Computed values

Task: estimate the r²SCAN result for orthorhombic WTiP2 [#44].
Answer: shear modulus 120 GPa and Young's modulus 300 GPa

Q: What does DFT (HSE06) give for rhombohedral Cr3AlMg2S8 [#166]?
A: The band gap of the HSE06 run from which G0W0 starts is 2.85 eV.

Task: estimate the r2SCAN+rVV10 result for the monoclinic C6H14N4 (021) surface [#15].
Answer: surface energy 0.2 J/m2

Task: estimate the r²SCAN result for rhombohedral ZrHfCN [#160].
Answer: formation energy -1.5 eV/atom